Simulation summary

According to r2SCAN+rVV10 shifted to the HSE06 gap, C24H16F4N2O4 (space group P-1, #2) has a static refractive index n(0) of 1.79, a high-frequency dielectric constant of 3.19, a real refractive index (589 nm) of 1.84, a Δn(λ → ∞) of 0.489, a Δn at 589 nm of 0.553 and a constringence of 20.